DFT results

crystal	symmetry	system	method	work function [eV]
Sc$_2$ZrCoCu$_2$Al$_3$	#38	(010) surface, film thickness 17.0 Å	DFT-r2SCAN	3.4
HfAu$_2$Al	#194	(10$\bar{1}$0) surface, film thickness 7.6 Å	HISS	4.4
Sc3PdO	Cmcm	(110) surface, 9.5 Å film	DFT-r2SCAN	3.3
YNbN$_2$	#194	(11$\bar{2}$0) surface, film thickness 4.7 Å	DFT-PBEsol	3.1